compound; symmetry; system; theory; remark; result
3C-carborundum; F-43m; Hf on the C site (Hf_C), 1E20 defects/cm3 of charge +2, Hf shifted off its lattice site (interstitial-like, adjacent vacancy), phonon scattering by carriers not included; PBEsol (partly with r2SCAN force constants) + T-matrix and Boltzmann transport; "the same calculation in r2SCAN missed its lab check on dopants that give free carriers; from a small supercell, whose images affect the defect strongly"; "average phonon-defect scattering rate at 2 THz due to the mass difference only 4.4 ns⁻¹; average phonon-defect scattering rate at 3 THz due to the mass difference only 63 ns⁻¹; average phonon-defect scattering rate at 4 THz due to the mass difference only 750 ns⁻¹; average phonon-defect scattering rate at 6 THz due to the mass difference only 120 ns⁻¹; average phonon-defect scattering rate at 8 THz due to the mass difference only 66 ns⁻¹; average phonon-defect scattering rate at 12 THz due to the mass difference only 94 ns⁻¹"
IGZO; R3m; W on the Ga site (W_Ga), ordered structure, +3 charge state, defect concentration 1×10²⁰ cm⁻³, electron-phonon scattering neglected; PBEsol (partly with r2SCAN force constants) + T-matrix and Boltzmann transport; "the same calculation in r2SCAN missed its lab check on dopants that give free carriers; the real, disordered material conducts heat much less well"; "average phonon-defect scattering rate at 0.5 THz due to the mass difference only 0.017 ns⁻¹; average phonon-defect scattering rate at 1 THz due to the mass difference only 0.30 ns⁻¹; average phonon-defect scattering rate at 1.5 THz due to the mass difference only 2.0 ns⁻¹; average phonon-defect scattering rate at 2 THz due to the mass difference only 8.4 ns⁻¹; average phonon-defect scattering rate at 3 THz due to the mass difference only 24 ns⁻¹; average phonon-defect scattering rate at 4 THz due to the mass difference only 40 ns⁻¹"
corundum (aluminum(III) oxide); -; As on the O site (As_O), 1E20 defects/cm3 of charge +5, As shifted off its lattice site (interstitial-like, adjacent vacancy), phonon scattering by carriers not included; PBEsol (partly with r2SCAN force constants) + T-matrix and Boltzmann transport; "the same calculation in r2SCAN missed its lab check on dopants that give free carriers; rough, as an atom is too loosely held to be harmonic"; "average phonon-defect scattering rate at 2 THz due to the mass difference only 0.45 ns⁻¹; average phonon-defect scattering rate at 3 THz due to the mass difference only 3.2 ns⁻¹; average phonon-defect scattering rate at 4 THz due to the mass difference only 19 ns⁻¹; average phonon-defect scattering rate at 6 THz due to the mass difference only 120 ns⁻¹; average phonon-defect scattering rate at 8 THz due to the mass difference only 63 ns⁻¹; average phonon-defect scattering rate at 12 THz due to the mass difference only 31 ns⁻¹"
baddeleyite-type hafnium(IV) oxide; -; N on the O site (N_O), O site with CN = 3, q = -1, defect conc. 1E20/cm3, excl. free-carrier scattering; HSE06 (partly with r2SCAN force constants) + T-matrix and Boltzmann transport; "the same calculation in r2SCAN missed its lab check on dopants that give free carriers; the host's anharmonic force constants fit less well than usual"; "average phonon-defect scattering rate at 1.5 THz due to the mass difference only 0.00014 ns⁻¹; average phonon-defect scattering rate at 2 THz due to the mass difference only 0.00043 ns⁻¹; average phonon-defect scattering rate at 3 THz due to the mass difference only 0.0022 ns⁻¹; average phonon-defect scattering rate at 4 THz due to the mass difference only 0.015 ns⁻¹; average phonon-defect scattering rate at 6 THz due to the mass difference only 0.27 ns⁻¹; average phonon-defect scattering rate at 8 THz due to the mass difference only 5.3 ns⁻¹"
aluminium nitride; -; vanadium on the Al site, charge q = 0, 2S = 2, n_def = 1×10²⁰ cm⁻³; r2SCAN + T-matrix and Boltzmann transport; "this method missed its lab check; leaves out scattering by the defect's spin or reorientation"; "average phonon-defect scattering rate at 2 THz due to the mass difference only 0.097 ns⁻¹; average phonon-defect scattering rate at 3 THz due to the mass difference only 0.57 ns⁻¹; average phonon-defect scattering rate at 4 THz due to the mass difference only 2.3 ns⁻¹; average phonon-defect scattering rate at 6 THz due to the mass difference only 31 ns⁻¹; average phonon-defect scattering rate at 8 THz due to the mass difference only 47 ns⁻¹; average phonon-defect scattering rate at 12 THz due to the mass difference only 36 ns⁻¹"
indium monophosphide; -; Si on the P site (Si_P), -1 charge state, 1 × 10²⁰ defects per cm³, excluding phonon scattering by free carriers; HSE06 (partly with r2SCAN force constants) + T-matrix and Boltzmann transport; "the same calculation in r2SCAN missed its lab check on dopants that give free carriers; the change in the bonds probably reaches beyond the atoms calculated"; "average phonon-defect scattering rate at 0.5 THz due to the mass difference only 2.8e-05 ns⁻¹; average phonon-defect scattering rate at 1 THz due to the mass difference only 0.00055 ns⁻¹; average phonon-defect scattering rate at 1.5 THz due to the mass difference only 0.0044 ns⁻¹; average phonon-defect scattering rate at 2 THz due to the mass difference only 0.024 ns⁻¹; average phonon-defect scattering rate at 3 THz due to the mass difference only 0.018 ns⁻¹"
diamond-cubic Ge; Fd-3m; As on Ge's site, charge +1, no free-carrier scattering, 1e20 defects/cm³; r2SCAN + T-matrix and Boltzmann transport; this method missed its lab check on dopants that give free carriers; "average phonon-defect scattering rate at 0.5 THz due to the mass difference only 1.1e-05 ns⁻¹; average phonon-defect scattering rate at 1 THz due to the mass difference only 0.00020 ns⁻¹; average phonon-defect scattering rate at 1.5 THz due to the mass difference only 0.0014 ns⁻¹; average phonon-defect scattering rate at 2 THz due to the mass difference only 0.012 ns⁻¹; average phonon-defect scattering rate at 3 THz due to the mass difference only 0.033 ns⁻¹; average phonon-defect scattering rate at 4 THz due to the mass difference only 0.014 ns⁻¹"
zinc monoxide; -; Sb on the Zn site (Sb_Zn), +3 charge state, 1 × 10²⁰ defects per cm³, excluding phonon scattering by free carriers; r2SCAN + T-matrix and Boltzmann transport; "this method missed its lab check on dopants that give free carriers; the change in the bonds probably reaches beyond the atoms calculated"; "average phonon-defect scattering rate at 1.5 THz due to the mass difference only 1.1 ns⁻¹; average phonon-defect scattering rate at 2 THz due to the mass difference only 5.8 ns⁻¹; average phonon-defect scattering rate at 3 THz due to the mass difference only 23 ns⁻¹; average phonon-defect scattering rate at 4 THz due to the mass difference only 17 ns⁻¹"
C; Fd-3m; N on C's site, charge +1, no free-carrier scattering, 1e20 defects/cm³; PBEsol (partly with r2SCAN force constants) + T-matrix and Boltzmann transport; the same calculation in r2SCAN missed its lab check on dopants that give free carriers; "average phonon-defect scattering rate at 4 THz due to the mass difference only 0.0013 ns⁻¹; average phonon-defect scattering rate at 6 THz due to the mass difference only 0.0067 ns⁻¹; average phonon-defect scattering rate at 8 THz due to the mass difference only 0.023 ns⁻¹; average phonon-defect scattering rate at 12 THz due to the mass difference only 0.16 ns⁻¹; average phonon-defect scattering rate at 16 THz due to the mass difference only 0.94 ns⁻¹; average phonon-defect scattering rate at 24 THz due to the mass difference only 2.6 ns⁻¹"
zincblende boron monoarsenide; -; Sb on the B site (Sb_B), +2 charge state, 1 × 10²⁰ defects per cm³, excluding phonon scattering by free carriers; HSE06 (partly with r2SCAN force constants) + T-matrix and Boltzmann transport; "the same calculation in r2SCAN missed its lab check on dopants that give free carriers; from a small supercell, whose images affect the defect strongly"; "average phonon-defect scattering rate at 1.5 THz due to the mass difference only 0.60 ns⁻¹; average phonon-defect scattering rate at 2 THz due to the mass difference only 2.5 ns⁻¹; average phonon-defect scattering rate at 3 THz due to the mass difference only 35 ns⁻¹; average phonon-defect scattering rate at 4 THz due to the mass difference only 130 ns⁻¹; average phonon-defect scattering rate at 6 THz due to the mass difference only 37 ns⁻¹; average phonon-defect scattering rate at 8 THz due to the mass difference only 47 ns⁻¹"
gallium mononitride; -; Ir on the Ga site (Ir_Ga), +2 charge state, 1 × 10²⁰ defects per cm³, excluding phonon scattering by free carriers; HSE06 (partly with r2SCAN force constants) + T-matrix and Boltzmann transport; "the same calculation in r2SCAN missed its lab check on dopants that give free carriers; from a small supercell, whose images affect the defect strongly"; "average phonon-defect scattering rate at 1 THz due to the mass difference only 0.15 ns⁻¹; average phonon-defect scattering rate at 1.5 THz due to the mass difference only 0.97 ns⁻¹; average phonon-defect scattering rate at 2 THz due to the mass difference only 4.4 ns⁻¹; average phonon-defect scattering rate at 3 THz due to the mass difference only 86 ns⁻¹; average phonon-defect scattering rate at 4 THz due to the mass difference only 86 ns⁻¹; average phonon-defect scattering rate at 6 THz due to the mass difference only 34 ns⁻¹"
zincblende boron monophosphide; -; Ru on the B site (Ru_B), +1 charge state, 1 × 10²⁰ defects per cm³, excluding phonon scattering by free carriers; PBEsol (partly with r2SCAN force constants) + T-matrix and Boltzmann transport; "the same calculation in r2SCAN missed its lab check on dopants that give free carriers; from a small supercell, whose images affect the defect strongly"; "average phonon-defect scattering rate at 1.5 THz due to the mass difference only 0.39 ns⁻¹; average phonon-defect scattering rate at 2 THz due to the mass difference only 1.5 ns⁻¹; average phonon-defect scattering rate at 3 THz due to the mass difference only 14 ns⁻¹; average phonon-defect scattering rate at 4 THz due to the mass difference only 160 ns⁻¹; average phonon-defect scattering rate at 6 THz due to the mass difference only 120 ns⁻¹; average phonon-defect scattering rate at 8 THz due to the mass difference only 72 ns⁻¹"
beta-gallium sesquioxide; -; Sc on the Ga site (Sc_Ga), octahedral Ga site, neutral charge state, defect concentration 1 × 10²⁰ cm⁻³; r2SCAN + T-matrix and Boltzmann transport; "this method missed its lab check; the longest shear waves are probably too slow"; average phonon-defect scattering rate at 1 THz due to the mass difference only 0.0099 ns⁻¹
diamond cubic Si; Fd-3m; Mg on Si's site, charge -2, no free-carrier scattering, 1e20 defects/cm³; PBEsol (partly with r2SCAN force constants) + T-matrix and Boltzmann transport; the same calculation in r2SCAN missed its lab check on dopants that give free carriers; "average phonon-defect scattering rate at 1 THz due to the mass difference only 0.00059 ns⁻¹; average phonon-defect scattering rate at 1.5 THz due to the mass difference only 0.0032 ns⁻¹; average phonon-defect scattering rate at 2 THz due to the mass difference only 0.011 ns⁻¹; average phonon-defect scattering rate at 3 THz due to the mass difference only 0.14 ns⁻¹; average phonon-defect scattering rate at 4 THz due to the mass difference only 0.79 ns⁻¹; average phonon-defect scattering rate at 6 THz due to the mass difference only 1.2 ns⁻¹"
zincblende Ge0.5Si0.5; F-43m; Zr on the Ge site (Zr_Ge), ordered structure, neutral charge state, off-center Zr, defect concentration 1×10²⁰ cm⁻³; HSE06 (partly with r2SCAN force constants) + T-matrix and Boltzmann transport; "the same calculation in r2SCAN missed its lab check; from a small supercell, whose images affect the defect strongly; the real, disordered material conducts heat much less well"; "average phonon-defect scattering rate at 0.5 THz due to the mass difference only 0.00063 ns⁻¹; average phonon-defect scattering rate at 1 THz due to the mass difference only 0.011 ns⁻¹; average phonon-defect scattering rate at 1.5 THz due to the mass difference only 0.070 ns⁻¹; average phonon-defect scattering rate at 2 THz due to the mass difference only 0.34 ns⁻¹; average phonon-defect scattering rate at 3 THz due to the mass difference only 5.6 ns⁻¹; average phonon-defect scattering rate at 4 THz due to the mass difference only 4.9 ns⁻¹"
cubic diindium trioxide; -; P on the O site (P_O), 1E20 defects/cm3 of charge +5, P shifted off its lattice site (interstitial-like, adjacent vacancy), phonon scattering by carriers not included; r2SCAN + T-matrix and Boltzmann transport; "this method missed its lab check on dopants that give free carriers; rough, as an atom is too loosely held to be harmonic"; "average phonon-defect scattering rate at 0.5 THz due to the mass difference only 0.00026 ns⁻¹; average phonon-defect scattering rate at 1 THz due to the mass difference only 0.0041 ns⁻¹; average phonon-defect scattering rate at 1.5 THz due to the mass difference only 0.020 ns⁻¹; average phonon-defect scattering rate at 2 THz due to the mass difference only 0.065 ns⁻¹; average phonon-defect scattering rate at 3 THz due to the mass difference only 0.24 ns⁻¹; average phonon-defect scattering rate at 4 THz due to the mass difference only 0.32 ns⁻¹"